Q: What does r2SCAN give for Pt3LaGe (I4mm)?
A: The average atomic basin volume of lanthanum from Bader analysis is 19.9 Å3, the average atomic basin volume of platinum from Bader analysis is 20.8 Å3 and the average atomic basin volume of germanium from Bader analysis is 13.7 Å3.

Task: estimate the r2SCAN+rVV10 result for Bi2Sn3PdCa3 (P-62m).
Answer: Bi 6s PDOS per atom integrated over occupied states 1.8, occupied Bi 6s band center relative to the Fermi level -11.19 eV, Bi 6p PDOS per atom integrated over occupied states 4.1 and occupied Bi 6p band center relative to the Fermi level -2.68 eV

Task: estimate the r2SCAN+rVV10 result for O2PdF5 (P1).
Answer: stiffness matrix element C45 0.5 GPa, stiffness matrix element C46 -0.6 GPa and stiffness matrix element C56 -1.1 GPa

Task: estimate the r2SCAN+rVV10 result for K8P2Po (Immm).
Answer: convex hull distance ΔE_hull 9 meV per atom, E_coh 2.09 eV/atom, ρ_calc 2.55 g/cm³ and formation energy per atom including spin-orbit coupling -0.531 eV/atom